Computed values

ThMg35B72 (space group Amm2)
functional: r²SCAN
heat of formation: -0.11 eV/atom

Mn2Fe3Co4Pd9 (space group P4/mmm)
functional: r²SCAN
heat of formation: -0.15 eV/atom

Zr2AsN2 (space group P-3m1)
functional: r²SCAN
heat of formation: -1.50 eV/atom

Hf2NiSb2 (space group I-42d)
functional: r²SCAN+rVV10
heat of formation: -0.53 eV/atom

Sc6Zr21C26 (space group Fm-3m)
functional: r²SCAN
heat of formation: -0.90 eV/atom

Zr2BN (space group P6_3/mmc)
functional: r²SCAN
heat of formation: -1.37 eV/atom

LuPuO4 (space group C2/m)
functional: r²SCAN
heat of formation: -3.46 eV/atom

Fe3Co2Si5 (space group P2_12_12_1)
functional: r²SCAN
heat of formation: -0.37 eV/atom

MgHf2O5 (space group Cmcm)
functional: r²SCAN
heat of formation: -3.55 eV/atom

Li3La4CuO4Te4 (space group P-42m)
functional: r²SCAN
heat of formation: -2.41 eV/atom

Ni4CoTe8 (space group P-3m1)
functional: r²SCAN
heat of formation: -0.20 eV/atom

YSi (space group Fm-3m)
functional: r²SCAN+rVV10
heat of formation: -0.52 eV/atom
expt.: YSi (Cmcm): formation enthalpy -135 kJ/mol (298 K)

LiSrCaMg2ScN4 (space group P2_1/m)
functional: r²SCAN
heat of formation: -0.91 eV/atom

Rb17Na6InAl8F48 (space group Fm-3m)
functional: r²SCAN
heat of formation: -3.40 eV/atom

GaTaMo2Te3 (space group P2_1/m)
functional: r²SCANh
heat of formation: -0.25 eV/atom

MnGe (space group Pnma)
functional: r²SCAN
heat of formation: 0.03 eV/atom